[r²SCAN+D4] monoclinic Cd5B3O9F [Cm, #8], neutral O monovacancy (VO) (site 1 of 5), 36 atoms per supercell, pure elements as reference (remark: doubtful: it includes the strain energy of another functional's geometry): defect formation energy = 4.86 eV
[hybrid DFT (HSE06)] tetragonal CaAl4 [I4/mmm, #139], Sc substituting for Ca (ScCa), substitution level 1/9: density of states within about 0.4 eV of the Fermi level = 0.319 states/eV per atom
[DFT-PBEsol] orthorhombic GaAlNAs [P222_1, #17], Se substituting for As (SeAs), substitution level 1/8: substitution energy = -0.89 eV
[hybrid DFT (HSE06)] tetragonal ScHf4N4(001) surface [I4/m, #87], film 9.0 angstroms in thickness (remark: doubtful: it includes the strain energy of another functional's geometry): surface energy = 1.61 J/m2
[PET-OMat-S (machine-learned potential)] orthorhombic Pu2RuOsB8 [Amm2, #38] (remark: not the ground state): volume = 10.2 Å³/atom
[DFT (r2SCAN)] hexagonal ScIrSn [P-62m, #189]: volume = 18.8 Å³/atom
[r²SCAN+D3(BJ)] monoclinic In4Se3S [Pm, #6], two-dimensional (2D) nanosheet, 2-layer stack: cleavage energy = 0.26 J/m2
[DFT-PBEsol] hexagonal ZrCr6Ge6(10-11) surface [P6/mmm, #191], film 3.8 angstroms in thickness: surface energy = 1.72 J/m2
[hybrid DFT (HSE06)] orthorhombic BaAg2VS4(010) surface [I222, #23], film 7.0 angstroms in thickness: ionization energy = 5.94 eV
[hybrid DFT (HSE06)] B20 NiSi [P213], (001) surface, 8.9 Å film: work function = 4.84 eV; vs measured: NiSi (Pnma): work function = 4.84 eV
[r²SCAN+SOC] orthorhombic TaIr(100) surface [Pmma, #51], film 20.6 angstroms in thickness: work function = 4.43 eV
[HSE12] orthorhombic Ba2Sr3Pd(010) surface [Immm, #71], film 11.9 angstroms in thickness: calculated band gap = 0.00 eV